Ti$_{5}$NiBi$_{2}$ (No. 140) / DFT (LDA) / energy of formation: -0.3 eV per atom